formula, symmetry, system, method, average potential for lithium uptake down to 1.5 V [V], Li storage capacity down to 1.5 V [mAh/g], "ΔV/V (Li half-cell, discharged to 1.5 V) [%]"
Rb2CuHgBr6, P1, "metal: Li, role: cathode", r2SCAN+rVV10, 2.68, 117, 12